DFT (r2SCAN) gives TlCl₂Br (space group Cm, No. 8) (remark: doubtful: it includes the strain energy of another functional's geometry) a ΔHf of -0.81 eV per atom.